Q: What does r2SCAN+rVV10 give for Br3SbSr2Yb in P4/mmm?
A: The electron eff. mass (ab plane) is 0.51 m0 and the effective electron mass in the c direction is 0.33 m0.